At the r²SCAN level, tantalum on the gallium site in zinc-blende gallium phosphide (space group F-43m) (charge +2, atom: Ga with 4 P at 2.35 to 2.43 Å, 3.9 Å from the defect) shows a net Bader charge on Ga in the ground state of 0.80 e and a change in Ga Bader charge relative to the perfect crystal of 0.00 e. At the r²SCAN level, an O atom (neighbours Zn at 1.89 Å (which has 4 O), Zn at 1.94 Å (4 O), Zn at 1.96 Å (3 O), Zn at 2.04 Å (5 O); 2.79 Å from the defect) at interstitial H (charge -1; as H on metal; nearest metals Zn at 1.7 Å, Zn at 1.7 Å, Zn at 2.9 Å, Zn at 3.1 Å and Zn at 3.2 Å) in amorphous InZnO_x (In/Zn = 1/5) (remark: such values missed their lab check; a learned potential made the glass; usually not the lowest form at this charge) shows a ¹⁷O NMR quadrupolar coupling parameter C_Q of 2.49 MHz and an electric-field-gradient (EFG) asymmetry η of 0.71. At the rev-vdW-DF2 level, the reaction Ru(CH3C(CH)C(CH2)CH3)(CO)3* → Ru(CO)3* + CH3C(CH)C(CH2)CH3* on Al/Ru-terminated RuAl(110) (remark: this method missed its lab check; the barrier may be far too high, as the path may not begin at the reactant's lowest pose) shows a reaction barrier measured from the adsorbed reactant of 0.97 eV. At the RPBE on rescaled rev-vdW-DF2 geometries level, an interstitial O impurity in the subsurface of Ir(211) (stepped) (the most weakly bound atom of an adsorbed layer of 5.5 O atoms/nm² (4 per cell), with the others left on the surface, most stable site up to 2.15 Å deep) (remark: the same calculation in rev-vdW-DF2 missed its lab check on pure metals) shows a ΔE vs. O(ads) of 2.25 eV. According to rev-vdW-DF2, the reaction Co(CH2CHCH2)(CO)3(g) + 1/2 CH3CH(CH3)OH(g) → Co(s) + 1/2 CH3C(CH3)O(g) + 3/2 CH2CCH2(g) + 3/2 CO2(g) (remark: this method missed its lab check, putting depositions too far uphill) has an electronic energy of reaction of 1.35 eV, a reaction Gibbs energy at 200 °C with all gaseous species at partial pressures of 1 bar of -0.11 eV, a reaction Gibbs energy at 300 °C with all gaseous species at partial pressures of 1 bar of -0.39 eV and a reaction Gibbs energy at 400 °C with all gaseous species at partial pressures of 1 bar of -0.65 eV. According to r²SCAN, vacancy-mediated rhodium diffusion in cubic copper (space group Fm-3m) (on Cu's site, paired with a vacancy of Cu) (remark: not checked against measurements) has a migration barrier in all three dimensions of 1.25 eV, a highest saddle-point energy for solute jumps, relative to the most stable solute–vacancy pair of 1.25 eV and an impurity–vacancy binding energy (positive if attractive) of 0.00 eV. At the transition-state theory on HSE06-D3(BJ)//r2SCAN+rVV10 with a ωB97M-V cluster correction level, the reaction H* + H* → H2(g) (recombinative desorption) at two top atoms that face each other across a trough (Ge-H and Sn-H) on H-covered Ge(110) (1.36 nm² cell) (remark: r2SCAN+rVV10 missed its lab check on barriers) shows a log10 of k in 1/s for the activated step at a temperature of 300 °C of -0.9, a log10 of k in 1/s for the activated step at a temperature of 400 °C of 1.4 and a log10 of k in 1/s for the activated step at a temperature of 500 °C of 3.1. At the r²SCAN level, a Zn atom (bonded to 4 O; 2.93 Å from the defect) at interstitial H (charge -1; as H on metal; nearest metals Zn at 1.6 Å, Zn at 1.7 Å, Ga at 2.5 Å, Zn at 2.9 Å and Zn at 2.9 Å) in amorphous GaZnO_x (Ga/Zn = 1/2) (remark: not checked against measurements; a learned potential made the glass; usually not the lowest form at this charge; includes a lasting rearrangement of the glass; without the cell's charged background, about 0.2 eV higher per unit of positive charge; with the core hole its sign may differ) shows an initial-state Zn 1s core-level binding energy shift relative to the Zn average in the defect-free film of -0.34 eV and an initial-state ΔBE(Zn 1s) vs. the same atom without the defect of 0.08 eV. At the rev-vdW-DF2//r2SCAN+rVV10 level, the reaction O-GaMe2* + OH → O-GaMe(OH)* + Me (ligand's substitution by a radical; following O-H* + GaMe3 → O-GaMe2* + CH4; the grafted Ga is bonded to one O and one OH of the surface) on hydroxylated β-Ga2O3(010), with 5.8 terminal OH and 5.8 bridging OH per nm² (1.37 nm² cell) (remark: not checked against measurements) shows a ΔE_rxn from the separated reactants to the separated products of -1.66 eV, a ΔE_rxn from the separated reactants to the separated products, at the most favourable site found of -2.18 eV, a reaction energy from separated reactants to adsorbed products, before desorption of -1.77 eV and a desorption energy of the gaseous product of 0.11 eV. At the HSE level, Si on Y's site next to interstitial O in cubic Y2O3 (space group Ia-3) (in its lowest form at each charge) (remark: not checked against measurements) shows a relaxation volume for q = -1, EF at the VBM of 4.2 Å3, a ΔV_rel (q = -1, EF = EC) of -0.4 Å3, a biaxial strain coefficient of the defect formation energy ((001) plane, tensile positive), lowest value over all orientations, charge state -1, Fermi energy at the valence-band edge of -68 meV/%, a largest (most positive) strain derivative of the formation energy among defect orientations, (001) biaxial tension, charge state -1, Fermi level at the valence band maximum of -18 meV/%, a strain derivative of the defect formation energy for uniaxial stress along [110] (tensile strain positive), charge state -1, EF at the VBM, minimum over defect orientations of -101 meV/% and a formation energy change per unit tensile strain under [110] uniaxial stress, highest value over orientations, q = -1, EF at the valence band maximum of 77 meV/%. According to transition-state theory with Eckart tunneling on ωB97M-V//ωB97X-D3(BJ) (ωB97X-V for some structures), the metathesis reaction WH2(O)Cl2 + SiH4 → WH3(O)Cl + SiH3Cl in the gas phase (remark: not checked against measurements) has a log10 of the high-pressure-limit rate constant (cm³ molecule⁻¹ s⁻¹) at 100 °C of -24.3, a log10 of the high-pressure-limit rate constant (cm³ molecule⁻¹ s⁻¹) at 200 °C of -22.0, a log10 of the high-pressure-limit rate constant (cm³ molecule⁻¹ s⁻¹) at 300 °C of -20.5 and a log10 of the high-pressure-limit rate constant (cm³ molecule⁻¹ s⁻¹) at 400 °C of -19.4. According to HISS, Pd on Zr's site in monoclinic ZrO2 (space group P21/c) (net spin 0 μB at charge 0 and 1 μB at charge -1) (remark: the host also self-traps holes; such barriers missed their lab check, and real ones can be far lower) has a classical hole trapping barrier from configuration-coordinate potential energy curves, defect charge -1 before capture of 0.36 eV and a ΔEb for h⁺ capture (Marcus), initial charge state -1 of 0.28 eV. According to HSE, interstitial O in CaF2 (space group Fm-3m) (in the lowest form on its migration path) (remark: a rival form or path lies close; not checked against measurements) has a lowest principal elastic dipole moment at charge 0 (positive sign: defect expands the lattice) of 3.3 eV, an intermediate principal elastic dipole component, charge 0 (sign convention: positive = expansive) of 5.7 eV and a largest principal value of the elastic dipole tensor in charge state 0 (positive for lattice expansion) of 5.7 eV. According to HSE, strontium on the silicon site in orthorhombic silicon carbodiimide nitride (space group Aea2) (remark: a charge may not be stable; the host's gap may be too narrow) has an ε(1-/0) − Ev of 1.14 eV and an Ec − ε(1-/0) of 4.64 eV. According to HSE06 on r2SCAN geometries, 90° Shockley partial dislocation with an N interstitial in cubic carbon (space group Fd-3m) (Burgers vector 1/6⟨112⟩, line along ⟨110⟩, glide plane (111), core structure: glide set, with the double-period reconstruction, one defect per 10.1 Å of line) (remark: the same calculation in r2SCAN missed its lab check in Si; the core shifts or is rebuilt, so it depends on the defects' spacing) has a segregation energy to the dislocation with EF at VBM + 0.01 eV, sign chosen so that positive means attraction of 7.57 eV and a segregation energy to the dislocation with EF at VBM + 4.81 eV, sign chosen so that positive means attraction of 6.29 eV. At the r2SCAN ΔSCF level, an O atom (neighbours Zn at 2.08 Å (which has 4 O), In at 2.11 Å (4 O), In at 2.11 Å (5 O), In at 2.35 Å (6 O); 1.98 Å from the defect) at an O vacancy (charge +2; the missing O was bonded to 2 In and 2 Zn; nearest metals Zn at 2.1 Å, In at 2.3 Å, In at 2.3 Å, Zn at 2.4 Å and Zn at 3.5 Å) in a-In–Ga–Zn–O with cation ratio In:Ga:Zn = 2:1:3 (remark: not checked against measurements; a learned potential made the glass; without the cell's charged background, about 0.2 eV higher per unit of positive charge) shows an O 1s binding energy relative to the average for oxygen in the defect-free film of -0.05 eV. According to harmonic transition-state theory on RPBE//rev-vdW-DF2, the reaction Co(iPr-amd)2* → Co(CH3CH(CH3)NC(CH2)NCH(CH3)CH3)(iPr-amd)* + H* on Si-terminated CoSi2(111) precovered with 4.0 CH3 per nm² (1.49 nm² cell, iPr-amd: N,N'-diisopropylacetamidinate) (remark: may be too fast, as any rise to the separated fragments isn't counted; may be bound too weakly, as this method favours another spin) has a log10 γ (reaction probability per gas-phase collision with the surface, no blocking by the layer, 300 °C) of -31.2. At the PBEsol + non-self-consistent spin-orbit coupling on rescaled r2SCAN geometries level, a freestanding 0.45-nm-thick (100)-oriented thin film of cubic tantalum carbide (space group Fm-3m) (2 atomic layers) shows a g(EF), electronic density of states per atom at the Fermi level of 0.402 states/(eV atom). At the HSE level, an Al atom (bonded to 5 O at 1.76 to 2.08 Å; 3.6 Å from the defect's centre; 4.5 Å into the amorphous Al2O3 from the interface) at an O vacancy (charge +2; 3.5 Å into the amorphous Al2O3 from the interface) in a stack of Ge(001) with an overlayer of Al2O3 (remark: one small model of the interface; includes a wider rearrangement of the stack) shows a q_Al (IAO, ground state) of 1.34 e. According to harmonic transition-state theory on RPBE//rev-vdW-DF2, the reaction Si2H6* → 2 SiH3* on Mo(321) precovered with 3.6 N(CH3)2 per nm² (1.11 nm² cell) (remark: an adsorbed state may be short-lived; the layer rearranges into a higher form than its reference, and a lower one may exist; getting through the layer probably has a higher barrier; only an estimate, as no saddle converged) has a log10 of the reverse rate coefficient in s⁻¹ per surface site at 300 °C, for unit coverages of the reacting species of -15.5. According to transition-state theory on HSE06-D3(BJ)//r2SCAN+rVV10, the reaction O-ZnMe* + H2O → O-Zn(OH)* + CH4 (co-reactant's ligand exchange; following O-H* + ZnMe2 → O-ZnMe* + CH4; the grafted Zn is bonded to one O and one OH of the surface) on hydroxylated wurtzite ZnO(0001) with 5.6 bridging OH/nm² (1.08 nm² cell) (remark: r2SCAN+rVV10 missed its lab check on barriers; a lower path may exist; the barrier may be largely the molecule's release from another site; the polar slab has an unscreened field) has a log10 of the rate constant in s⁻¹ from the adsorbed state at 400 °C of 3.3. At the r²SCAN level, heavily doped InGaZnO4 (R3m) in which 1.4×10²¹ phosphorus atoms per cm³ replace 11.1% of the zinc atoms (crystal with Ga and Zn in separate layers, periodic array of neutral dopants, at the undoped r2SCAN lattice, site symmetry m, no spin-orbit coupling) (remark: not checked against measurements) shows a calculated band gap Eg of the undoped host of 1.749 eV. At the r2SCAN-D4//ωB97X-D3(BJ) level, gaseous CoCp(vtms) (name: (cyclopentadienyl)(vinyltrimethylsilane)cobalt) (remark: the singlet is spin-contaminated, so the true gap is probably about twice this) shows a ΔE_elec(singlet − triplet) of 0.36 eV. At the r2SCAN on HSE06 geometries level, a zinc–sodium defect pair (Zn_Si–Na_i) in diamond cubic silicon (charge 0, spin 1/2, about Cs symmetry, nucleus: Si with 4 Si at 2.35 to 2.36 Å, 6.05 Å from the atom with the most spin, mean of 2 alike) (remark: probably depends on the cell's size; the isotropic part lacks core polarization) shows a ²⁹Si isotropic hf coupling (Axx + Ayy + Azz)/3 of -8.89 MHz and an A_dip(²⁹Si) (A∥ = A_iso + 2A_dip) of -3.59 MHz. At the HSE level, tetragonal (P42/nmc) Hf0.5Zr0.5O2 with Y on 3.12% of the cation sites and P on 3.12% of the cation sites (stress-free, one quasi-random Hf15Zr15YPO64 cell) (remark: not checked against measurements) shows an average high-frequency dielectric constant ε∞ of 4.51. According to r2SCAN ΔSCF on r2SCAN+rVV10 geometries, a surface W atom (bonded to 10 W, and to C of the adsorbate; 0.1 Å above the adsorbate-free surface's top heavy atom; one of 3 alike) beside the adsorbed product of the step Co(C5H5)(CO)* → Co(C5H5)* + CO* (earlier: CoCp(CO)2 dissociates at its bond to CO) on uncovered (110) face of tungsten (coverage 0.88 per nm²) (remark: its lab check passed, but had no case like this; the product may have lower forms) has a W 4f7/2 BE (vs. EF, one-point calibration to experiment) of 31.20 eV, a ΔEB(W 4f7/2) relative to the substrate line of -0.19 eV, an initial-state W 4f7/2 chemical shift referenced to the substrate signal of -0.16 eV and a final-state component of the W 4f7/2 CLS (referenced to the substrate line) of -0.03 eV. According to HSE, a beryllium–oxygen defect pair (Be_Si–O_i) in 4H-silicon carbide (in its lowest form at each charge) (remark: not checked against measurements) has a defect relaxation volume for q = 0 of 4.7 Å3, a dE_f/dε for biaxial strain in the (001) plane, tension positive, q = 0 of -70 meV/%, a minimum ∂E_form/∂ε over orientations, uniaxial tension along [100] with lateral relaxation, charge state 0 of -105 meV/% and a strain derivative of the defect formation energy for uniaxial stress along [100] (tensile strain positive), charge state 0, maximum over defect orientations of 127 meV/%. According to DD-PBE0 on HSE06 geometries, sulfur on the silicon site in zinc-blende SiGe (space group F-43m) (an ordered alloy, charge +1, spin 1/2, about Td symmetry, nucleus: Ge with 4 Si at 2.39 to 2.40 Å, 3.93 Å from the atom with the most spin, mean of 12 alike) has an integrated spin magnetization in the atom's Voronoi volume of 0.002 electrons. According to r²SCAN, an In atom (bonded to 5 O at 2.06 to 2.21 Å) in amorphous InZnO_x (In/Zn = 2/1) (defect-free, quenched sample 7) (remark: such values missed their lab check, which had only other elements; a learned potential made the glass; the sign means little, as η is near 1) has a ¹¹⁵In quadrupole coupling C_Q (eQV_zz/h) of -74 MHz and an electric-field-gradient (EFG) asymmetry η of 0.97. At the r2SCAN+rVV10 level, monoclinic (P21/c) HfO2 with Ba on 6.25% of the cation sites and compensating vacancies on 3.12% of the O sites (clamped to the polar phase's (111) plane at +2% biaxial strain, in its own lowest orientation, one quasi-random Hf30Ba2O62 cell) (remark: the monoclinic phase is strongly distorted) shows an average volume per cation of 35.96 Å3 and an average in-plane normal stress, (σ1 + σ2)/2, tension positive of 4.9 GPa. At the ωB97M-V//r2SCAN+rVV10 level, the etch step (*Ge)2(*GeH)Ge(SH) + H2O(g) + H2O(g) → (*Ge)2(*GeH)Ge(OH) + H2O(g) + H2S(g) (H2O replacing SH, with a second H2O as the proton's relay) on (2×1)-reconstructed Ge(100) with SH/H-capped dimers (one of each per dimer), every SH on the same side of the row (at a site where one Ge atom starts bonded to S at 2.26, Ge at 2.45, Ge at 2.46, Ge at 2.50 Å, 1.28 nm² cell) (remark: r2SCAN+rVV10 missed its lab check on barriers) shows an activation energy from the adsorbed state of 1.57 eV, an energy of the TS referenced to the separated reactants of 0.55 eV, a reverse activation energy from the adsorbed products of 0.26 eV and an Ea,overall (largest rise from any state to a later one, incl. desorption) of 1.57 eV. At the r2SCAN ΔSCF on r2SCAN+rVV10 geometries level, a Si atom (in C4H12NSi; bonded to 2 H and N, and to N of the surface) of the adsorbed product of the step SiH2(NHtBu)2 → SiH2(NHtBu)* + NHtBu* on clean (100)-oriented TiN surface (coverage 0.86 per nm²) (remark: not checked against measurements; the program warned about the relaxation's electronic state; the product may have lower forms; the hole is probably overscreened in this small cell) shows a core-level Si 2p3/2 binding-energy shift (relative to Si bonded to 2 H and 2 N in gaseous SiH2(NHtBu)2, after adding the adsorbate-free surface's work function) of -1.45 eV and a final-state (screening) part of the Si 2p3/2 shift (relative to Si bonded to 2 H and 2 N in gaseous SiH2(NHtBu)2, after adding the adsorbate-free surface's work function) of -2.46 eV.